Crystal	Space group	Method	Formation enthalpy [eV atom⁻¹]	experiment
triclinic SrAs₂S₄	P1, No. 1	r2SCAN+rVV10	-0.8	-
α-cadmium phosphide	-	r²SCAN	-0.1	formation enthalpy = -27.4 kcal/mol, or -0.238 eV/atom (298 K)
orthorhombic potassium lead tribromide	Cmcm, No. 63	r2SCAN+rVV10	-1.4	-
LaAu8Zn4	I4/mmm	r²SCAN	-0.4	-
Co3Pd4	C2/m	r²SCAN	0.0	-
tetragonal YNb₂Ga₄	I4/mmm, No. 139	r²SCAN	-0.5	-
PbCdO3	Pnma	r²SCAN	-1.1	-
tetragonal LaScRuGe₂	I4̄m2, No. 119	r²SCAN	-0.8	-
Rb2YCl5	Pnma	r2SCAN+rVV10	-2.6	-
orthorhombic lithium iron(II) chloride	Cmmm, No. 65	r2SCAN+U	-1.7	-
Na2AmO2(BO3)	Cmcm	r²SCAN	-2.4	-
trigonal Rb₃Nb₃O₆(BO₃)₂	P31m, No. 157	r²SCAN	-2.7	-